Simulation summary

1. reaction Ru(dmpd)* → Ru(CH3C(CH2)CC(CH2)CH3)* + H* on Ru(10-11), dmpd: 2,4-dimethylpentadienyl: rev-vdW-DF2 length of the breaking C-H bond in the transition state 1.69 angstrom, transition-state imaginary-mode wavenumber with immobile slab atoms, sign dropped 809 cm⁻¹, net charge on the adsorbate at the saddle point (Bader partitioning) -0.55 e, ΔE_ZPE‡ for the forward reaction -0.19 eV
2. reaction Ni(Cp)* → Ni(cyclo[CCHCHCHCH])* + H* on Ni/Si-terminated NiSi(111): rev-vdW-DF2 (remark: a much lower path may exist) length of the breaking C-H bond in the transition state 1.36 angstrom, transition-state imaginary-mode wavenumber with immobile slab atoms, sign dropped 687 cm⁻¹, net charge on the adsorbate at the saddle point (Bader partitioning) -1.63 e, ΔE_ZPE‡ for the forward reaction -0.23 eV
3. the reaction cyclo[C(CCH2)CCHCHCH]* → cyclo[C(CCH)CCHCHCH]* + H* on Al/Ni-terminated NiAl(110): rev-vdW-DF2 length of the breaking C-H bond in the transition state 1.66 angstrom, transition-state imaginary-mode wavenumber with immobile slab atoms, sign dropped 774 cm⁻¹, net charge on the adsorbate at the saddle point (Bader partitioning) -2.26 e, ΔE_ZPE‡ for the forward reaction -0.15 eV
4. surface reaction C2H4* + O* ⟶ CH2CH* + OH* on the W(110) slab: rev-vdW-DF2 length of the breaking C-H bond in the transition state 1.66 angstrom, r(H···O) of the newly forming bond in the transition structure 1.28 angstrom, transition-state imaginary-mode wavenumber with immobile slab atoms, sign dropped 1493 cm⁻¹, net charge on the adsorbate at the saddle point (Bader partitioning) -1.79 e, ΔE_ZPE‡ for the forward reaction -0.14 eV